Simulation summary

Within rev-vdW-DF2, the splitting of N2H4* into 2 NH2* on the rhodium (211) facet bearing an acetylacetonate (acac) adlayer of 1.7 ligands per nm² (1.78 nm² cell, acac: acetylacetonate) (remark: this method missed its lab check on clean surfaces' barriers; the clean surface's cell may differ in width) is found to have a ΔE_a,app (covered − clean), with gas-phase reference states of 0.07 eV.

Within optB88-vdW//rev-vdW-DF2, CH3OH* → CH3O* + H* on Mo(321) already carrying 3.0 × 10¹⁴ (CH3)3CN/cm² (A = 1.67 nm²) (remark: the same calculation in rev-vdW-DF2 missed its lab check on clean surfaces' barriers; the layer has a lower arrangement that the search missed; the search may have missed a lower arrangement of the layer; the clean surface's cell may differ in width) is found to have a ΔE_a,app (covered − clean), with gas-phase reference states of 0.17 eV.

the reaction Ni(CH2CHCH2)(Cp)* → Ni(CH2CHCH2)* + (Cp)* on Si-terminated NiSi2(111) precovered with 5.2 I per nm² (1.15 nm² cell) was studied in rev-vdW-DF2 (remark: this method missed its lab check on clean surfaces' barriers; DFT didn't follow the whole path; it binds differently on the clean surface; the clean surface's value is doubtful), where its ΔE_a,app (covered − clean), with gas-phase reference states equals 1.26 eV.

the reaction Ni(EtCp)2* → Ni(cyclo[C(CHCH3)CHCHCHCH])(EtCp)* + H* on Al/Ni-terminated NiAl(110) precovered with 21.9 Ni per nm² (1.64 nm² cell) was studied in optB88-vdW//rev-vdW-DF2 (remark: the same calculation in rev-vdW-DF2 missed its lab check on clean surfaces' barriers; the program warned about an electronic state; it binds differently on the clean surface), where its ΔE_a,app (covered − clean), with gas-phase reference states equals -1.52 eV.

Within RPBE//rev-vdW-DF2, IrF6* → IrF5* + F* on Ir(211) precovered with 3.7 B/nm² (A = 1.09 nm²) (remark: the clean surface was searched harder than the layer; the clean surface's value is doubtful; further bonds break past the saddle) is found to have a ΔE_a,app (covered − clean), with gas-phase reference states of -1.32 eV.

the reaction Ti(N(CH3)2)2Cl2* → Ti(N(CH3)2)2Cl* + Cl* on Al-terminated Al3Ti(110) precovered with 7.1 CH3 per nm² (A = 1.4 nm²) was studied in rev-vdW-DF2 (remark: this method missed its lab check on clean surfaces' barriers; the layer has a lower arrangement that the search missed; the layer rearranges into a higher form than its reference, and a lower one may exist; the search may have missed a lower arrangement of the layer; the layer is metastable; only an estimate, as no saddle converged; it binds differently on the clean surface), where its ΔE_a,app (covered − clean), with gas-phase reference states equals 1.90 eV.

Within rev-vdW-DF2, the reaction Cu(hfac)(vtms)* → Cu(CF3C(O)CC(CF3)O)(vtms)* + H* on Al-terminated θ-CuAl2(001) precovered with 21.9 Cu per nm² (1.83 nm² cell, hfac: hexafluoroacetylacetonate, vtms: vinyltrimethylsilane, SiC5H12) (remark: this method missed its lab check on clean surfaces' barriers; the surface itself rearranges; counts from the reactant's rearranged layer; the top may be too high, as its layer is in a higher form than the reactant's; the layer is metastable; the clean surface was searched harder than the layer; it binds differently on the clean surface) is found to have a ΔE_a,app (covered − clean), with gas-phase reference states of 1.28 eV.

Within r2SCAN+rVV10//rev-vdW-DF2, MoF* → Mo* + F* bond scission on Si-terminated Mo3Si (110) pre-covered with 14.8 Si nm⁻² (A = 1.35 nm²) (remark: the same calculation in rev-vdW-DF2 missed its lab check on clean surfaces' barriers; the layer has a lower arrangement that the search missed; the barrier may be too high, as the path starts above the reactants' lowest state; the saddle has no imaginary mode on a rigid slab; the surface itself rearranges; a lower path, on which other bonds change too, may exist) is found to have a ΔE_a,app (covered − clean), with gas-phase reference states of -0.84 eV.

the reaction H2* → 2 H* on Si-terminated tetragonal MoSi2(112) precovered with 8.1 Cl per nm² (1.24 nm² cell) was studied in rev-vdW-DF2 (remark: this method missed its lab check on clean surfaces' barriers; the layer has a lower arrangement that the search missed; the surface itself rearranges; counts from the reactant's rearranged layer; may include a further rebuilding of the surface; DFT didn't follow the whole path; it binds differently on the clean surface), where its ΔE_a,app (covered − clean), with gas-phase reference states equals 0.15 eV.

Within rev-vdW-DF2, the reaction Si3H8* → SiH3SiH2SiH2* + H* on Si-terminated C54-TiSi2(111) precovered with 8.8 Br per nm² (1.36 nm² cell) (remark: this method missed its lab check on clean surfaces' barriers; the layer has a lower arrangement that the search missed; the surface itself rearranges; counts from the reactant's rearranged layer; the top may be too high, as its layer is in a higher form than the reactant's; the search may have missed a lower arrangement of the layer; may include a further rebuilding of the surface; the layer is metastable; it binds differently on the clean surface) is found to have a ΔE_a,app (covered − clean), with gas-phase reference states of 2.47 eV.

the reaction Pt(CH2CHCH2)2* → Pt(CH2CHCH2)(CH2CHCH)* + H* on Si-terminated PtSi(011) (axes b < a < c) precovered with 17.7 Pt per nm² (1.58 nm² cell) was studied in optB88-vdW//rev-vdW-DF2 (remark: the same calculation in rev-vdW-DF2 missed its lab check on clean surfaces' barriers; DFT didn't follow the whole path; it binds differently on the clean surface), where its ΔE_a,app (covered − clean), with gas-phase reference states equals 0.95 eV.

Within optB88-vdW//rev-vdW-DF2, the CH3CH2I* → CH3CHI* + H* step on the (0001) facet of Ru precovered with 1.3 COD per nm² (1.59 nm² cell, cod: 1,5-cyclooctadiene) (remark: the same calculation in rev-vdW-DF2 missed its lab check on clean surfaces' barriers; a lower path, on which other bonds change too, may exist; a reactant or product has no intact minimum; the clean surface's cell may differ in width; the clean surface's value is doubtful; further bonds break past the saddle) is found to have a ΔE_a,app (covered − clean), with gas-phase reference states of 0.91 eV.

the reaction ScI3* + Al* → ScI2* + AlI* on Al/Sc-terminated Al3Sc(111) precovered with 16.4 Al per nm² (A = 1.16 nm²) was studied in optB88-vdW//rev-vdW-DF2 (remark: the same calculation in rev-vdW-DF2 missed its lab check on clean surfaces' barriers; the surface itself rearranges), where its ΔE_a,app (covered − clean), with gas-phase reference states equals 0.04 eV.

Within RPBE//rev-vdW-DF2, the reaction SiH3N(CH3)2* → SiH2N(CH3)2* + H* on Si-terminated IrSi(011) (axes b < a < c) precovered with 2.5 CH2CHCH2 per nm² (A = 1.57 nm²) (remark: the layer rearranges into a higher form than its reference, and a lower one may exist; the clean surface's value is doubtful) is found to have a ΔE_a,app (covered − clean), with gas-phase reference states of 1.75 eV.

Within RPBE//rev-vdW-DF2, the reaction Ni(CH2CHCH2)(Cp)* → Ni(CH2CHCH)(Cp)* + H* on Ni-terminated δ-Ni2Si(100) (axes b < a < c) precovered with 4.8 I per nm² (A = 1.05 nm²) (remark: the barrier may be too high, as the path starts above the reactants' lowest state; the layer rearranges into a higher form than its reference, and a lower one may exist; it binds differently on the clean surface) is found to have a ΔE_a,app (covered − clean), with gas-phase reference states of 3.37 eV.

Within optB88-vdW//rev-vdW-DF2, Al(CH3)3I(ads) → Al(CH3)3(ads) + I(ads) on Al3Ta(110) (Al termination, C precoverage 8.6 nm⁻²) (A = 1.4 nm²) (remark: the same calculation in rev-vdW-DF2 missed its lab check on clean surfaces' barriers; the layer has a lower arrangement that the search missed; the surface itself rearranges; counts from the reactant's rearranged layer; may include a further rebuilding of the surface; the saddle is mainly another motion than the bond's breaking; the clean surface's value is doubtful) is found to have a ΔE_a,app (covered − clean), with gas-phase reference states of -0.85 eV.

SiHCl3* scission to SiCl3* + H* on Si-terminated RhSi (011) (MnP structure type, axis convention b < a < c) precovered by 7.6 Cl nm⁻² (A = 1.58 nm²) was studied in rev-vdW-DF2 (remark: this method missed its lab check on clean surfaces' barriers; the layer rearranges into a higher form than its reference, and a lower one may exist; it binds differently on the clean surface), where its ΔE_a,app (covered − clean), with gas-phase reference states equals 1.10 eV.

SiHCl3(ads) → SiHCl2(ads) + Cl(ads) on TaSi2(10-12) (Si termination, Br precoverage 7.9 nm⁻²) (A = 1.53 nm²) was studied in rev-vdW-DF2 (remark: this method missed its lab check on clean surfaces' barriers; the layer has a lower arrangement that the search missed; the surface itself rearranges; the layer rearranges into a higher form than its reference, and a lower one may exist; may include a further rebuilding of the surface; only an estimate, as no saddle converged; it binds differently on the clean surface), where its ΔE_a,app (covered − clean), with gas-phase reference states equals 2.07 eV.

Within rev-vdW-DF2, the reaction SiHCl3* → SiHCl2* + Cl* on Si-terminated CoSi2(111) precovered with 16.1 Si per nm² (1.12 nm² cell) (remark: this method missed its lab check on clean surfaces' barriers; it binds differently on the clean surface) is found to have a ΔE_a,app (covered − clean), with gas-phase reference states of -0.38 eV.

Within RPBE//rev-vdW-DF2, IrCl(CO)3* → IrCl(CO)2* + CO* on Al/Ir-terminated IrAl(110) with 15.6 Ir/nm² preadsorbed (A = 1.02 nm²) (remark: the barrier may be far too high, as the path may not begin at the reactant's lowest pose; the clean surface's value is doubtful) is found to have a ΔE_a,app (covered − clean), with gas-phase reference states of -0.46 eV.

Within optB88-vdW//rev-vdW-DF2, the reaction Ni(CO)4* → Ni(CO)3* + CO* on the Ni/Si termination of NiSi(111) precovered by CH3 at 3.5 per nm² (A = 1.16 nm²) (remark: the same calculation in rev-vdW-DF2 missed its lab check on clean surfaces' barriers; the layer rearranges into a higher form than its reference, and a lower one may exist; it binds differently on the clean surface; the clean surface's value is doubtful) is found to have a ΔE_a,app (covered − clean), with gas-phase reference states of 0.84 eV.

Within RPBE//rev-vdW-DF2, Si2Cl6* → 2 SiCl3* over I-covered, Si-terminated NbSi2(10-12) at an I density of 5.2 nm⁻² (A = 1.53 nm²) (remark: the clean surface's value is doubtful; only an estimate, as no saddle converged; it binds differently on the clean surface) is found to have a ΔE_a,app (covered − clean), with gas-phase reference states of 1.68 eV.

the reaction Ru(chd)(CO)3* → Ru(cyclo[CH2CHCHCHCHCH])(CO)3* + H* on Al-terminated RuAl(100) precovered with 6.2 CH3 per nm² (1.61 nm² cell, chd: 1,3-cyclohexadiene) was studied in r2SCAN+rVV10//rev-vdW-DF2 (remark: the same calculation in rev-vdW-DF2 missed its lab check on clean surfaces' barriers; the barrier may be too high, as the path starts above the reactants' lowest state; it binds differently on the clean surface), where its ΔE_a,app (covered − clean), with gas-phase reference states equals 1.90 eV.

Within RPBE//rev-vdW-DF2, the surface reaction SiH2I2* → SiH2I* + I* on CoSi (100), Co/Si-terminated, carrying 5.1 I per nm² beforehand (A = 1.17 nm²) (remark: the layer rearranges into a higher form than its reference, and a lower one may exist; the search may have missed a lower arrangement of the layer; only an estimate, as no saddle converged; it binds differently on the clean surface) is found to have a ΔE_a,app (covered − clean), with gas-phase reference states of 3.99 eV.